Simulation summary

1. Cd(OH)Cl (cadmium hydroxychloride) (space group P-3m1): HSE06 calculated band gap 3.46 eV
2. Yb2ScTaO6 (space group R3): DD-RSH-CAM with spin-orbit coupling calculated band gap 2.62 eV
3. PtAlF7 (space group P21/c): HSE06 calculated band gap 2.95 eV
4. MgZn2N2 (space group P-3m1): r2SCANh calculated band gap 1.40 eV
5. BiAuO3 (space group Pbcm): HSE06 calculated band gap 1.92 eV
6. ZnGaAlSiN4 (space group Pc): HSE06 calculated band gap 4.72 eV
7. Li13Nb16O32 (space group P-3m1): r2SCAN calculated band gap 0.00 eV
8. Bi2Se3 (bismuth(III) selenide) (space group P-31c): HSE06 calculated band gap 0.92 eV [experimental value: Bi2Se3 (tetradymite, R-3m): band gap 0.27 eV (298 K)]
9. Mo5OsGaSi (space group P4mm): PBEsol calculated band gap 0.00 eV
10. CuAlF4 (space group P21/c): HSE06 calculated band gap 3.93 eV
11. RbNaAl2Si2 (space group Pmma): r2SCAN calculated band gap 0.00 eV
12. nitratine (sodium nitrate): HSE06 calculated band gap 5.18 eV
13. Mn3O2(TeO3)2 (space group C2/c): r2SCAN+U+rVV10 calculated band gap 0.39 eV
14. TiB2O5 (space group Pbcn): r2SCAN calculated band gap 3.69 eV
15. Co(PO2Cl2)Cl·H2O (space group P21/c): r2SCAN+U+rVV10 calculated band gap 3.55 eV
16. Ba2Mg2As2Se (space group R-3m): HSE06 calculated band gap 1.83 eV
17. Zr8Si8Sb3AsTe4 (space group Cmm2): r2SCAN calculated band gap 0.00 eV
18. BaAg2GeS4 (space group I-42m): an optimally tuned hybrid with spin-orbit coupling calculated band gap 2.10 eV [experimental value: band gap 2.12 eV (tetragonal)]
19. Rb2Sr8Te9 (space group R-3m): G0W0 with spin-orbit coupling calculated band gap 2.73 eV
20. CuZn7Ge7TaO24 (space group P1): r2SCANh calculated band gap 1.29 eV
21. Co4Ni3Pt8 (space group I4/mmm): PBEsol calculated band gap 0.00 eV
22. Ba3Ti2O7 (space group I4/mmm): r2SCAN+U calculated band gap 2.48 eV
23. Sr4As2O (space group I4/mmm): G0W0 with spin-orbit coupling calculated band gap 2.34 eV
24. KCa11Sb6 (space group I4/mmm): HSE06 calculated band gap 0.27 eV